Simulation summary

BaSr4S5 [No. 87] was studied in r²SCAN (remark: doubtful), where its effective mass of electrons equals 0.43 m_0. Within r2SCAN+D3(BJ), Bi4STe5 [No. 8] ([010], [001] shear strain component = +2.25%) is found to have an effective mass of electrons of 0.17 m_0. MoRb2OCl5 [No. 107] ((110) plane strained biaxially by +2%) was studied in r²SCAN (remark: doubtful), where its effective mass of electrons equals 2.06 m_0. Within GGA-PBEsol, RbNaCuP [P21/m] is found to have an effective mass of electrons of 0.25 m_0. Within HSE06+D3, CO2 [No. 60] (at p = 4.5 GPa) is found to have an effective mass of electrons of 0.75 m_0. Within MS0, C14H8N2Se3 [No. 29] (at p = 4 GPa) is found to have an effective mass of electrons of 2.42 m_0. NiPt4Ti5Ge5 [No. 160] (at p = 1.5 GPa) was studied in GGA-PBEsol, where its effective mass of electrons equals 2.27 m_0. InGaZnO4 [R3m] was studied in BLYP, where its effective mass of electrons equals 0.16 m_0. Experiment gives InGaZnO4 (amorphous) an electron mass of 0.34 m_e. C20H10N4S2 [No. 2] was studied in HSE06+D3(BJ), where its effective mass of electrons equals 2.12 m_0. C2Cl4N3P [No. 63] (at p = 2 GPa) was studied in r2SCAN+rVV10, where its effective mass of electrons equals 2.94 m_0. GaKBr6 [No. 1] was studied in DFT-LDA (remark: doubtful: the k-points may have missed a band edge, or a crossing of bands), where its effective mass of electrons equals 2.75 m_0. ZnAsP [No. 24] was studied in PBEsol+D3, where its effective mass of electrons equals 0.21 m_0. Within TASK, CdAgPS4 [No. 82] is found to have an effective mass of electrons of 0.36 m_0. CsRbAgBi [Amm2] was studied in SCAN, where its effective mass of electrons equals 0.20 m_0. RbBrCl2 [R-3m] was studied in GGA-PBEsol, where its effective mass of electrons equals 0.97 m_0. Within DFT-LDA, SbRhF6 [R-3] (remark: doubtful) is found to have an effective mass of electrons of 0.65 m_0.